Crystal  Symmetry  System  Method  Result
Cu2SiP2  Pmmm, no. 47  external pressure of 10 GPa  r2SCAN meta-GGA  longest distance from Cu to its first shell of neighbours 2.567 Å; change in volume -8.198 %
CoCuTe4  P21/c  -1.5% biaxial strain in the (001) plane  DFT (PBEsol)  longest distance from Cu to its first shell of neighbours 2.737 Å; strain normal to the (001) plane 0.971 %
In3Ag5Cu2  Pm, no. 6  external pressure of 6 GPa  DFT (PBE)  longest distance from Cu to its first shell of neighbours 3.003 Å; change in volume -7.177 %